First-principles data

| formula | space group | functional | result |
|---|---|---|---|
| thallium praseodymium promethium selenide (Tl2PrPmSe4) | P2/m, no. 10 | r²SCAN+rVV10 shifted to the HSE06 gap | nb(589 nm) 2.99; na(589 nm) 2.99; refractive index along c* at a wavelength of 589 nm 3.04 |
| CsMoO2F3 | Imma, no. 74 | r2SCAN | ⟨q_Bader⟩(Cs) 0.95 e; ⟨q_Bader⟩(Mo) 2.91 e; ⟨q_Bader⟩(O) -0.86 e; ⟨q_Bader⟩(F) -0.72 e |
| intermetallic SrCuGa2 | Cmcm, no. 63 | r2SCAN | L* (CIELAB colour) 74; color coordinate a* 2; CIE 1976 b* coordinate -2; CIELAB chroma C* 3 |
| C16H13N3O5 | P2_1, no. 4 | r²SCAN+rVV10 | average volume per atom 9.5 A^3/atom |
| scandium niobium zinc carbide (Sc2Nb4Zn3C3) | C2/c, no. 15 | r2SCAN | ΔEf -0.55 eV atom⁻¹ |
| CaSc2HfS6 | R3 | r2SCAN | C11 124 GPa; C12 64.1 GPa; C13 55.0 GPa; C33 118 GPa; C44 38.7 GPa; C14 -3.5 GPa |
| C6H4N6O8Pb3 | C2/c, no. 15 | r²SCAN+rVV10 | energy above hull (E_hull) 9 meV/atom; atomization energy per atom 5.15 eV atom⁻¹; mass per unit volume 5.08 g/cm3; formation energy with SOC -0.803 eV atom⁻¹ |
| La4O4S3 | Amm2, no. 38 | r2SCAN | compression modulus 85 GPa |